MgLaLuO₄ (space group Aem2), at 2 GPa | DFT (PBEsol) | theoretical energy band gap: 3.94 eV
CB₄Cl₆O (space group R3m) | HSE06+D3 | theoretical energy band gap: 5.41 eV